TASK run on O-vacancy defect near the interface of an amorphous Al2O3 film on amorphous InGaZn4O7, a-InGaZn4O7 side, 6.7 Å from interface 2, local coordination 1 Ga + 1 In + 1 Zn (remark: one site in one model; shallow levels aren't counted; a lower structure may be missing) finished: equilibrium charge state for EF = E_VBM of a-InGaZn4O7 = 2 e, stable charge state with the Fermi level at the conduction band minimum of a-InGaZn4O7 = 0.00 e
HISS run on an O vacancy with added N near the interface of amorphous HfO2 on amorphous InGaZn4O7, 0.6 Å into the amorphous InGaZn4O7 from interface 1 (remark: one site in one model; shallow levels aren't counted; its depth differs with its charge) finished: equilibrium charge state for EF = E_VBM of a-InGaZn4O7 = 2 e, stable charge state with the Fermi level at the conduction band minimum of a-InGaZn4O7 = -1 e